- LaCu₂Al₄Si (space group Pmm2, no. 25): r2SCAN reflectance (450 nm) 58 %, reflectance (550 nm) 56 %, reflectance (633 nm) 55 %, reflectance (650 nm) 56 %